DFT results

* HgZn3Se3Te in Imm2, orthorhombic: DFT-PBEsol volume 25.3 Å³/atom